At the r2SCAN level, Ta2ZrHfN2 (space group Imma, orthorhombic) shows an average bond length from Hf to its 5 closest atoms of 2.317 Å.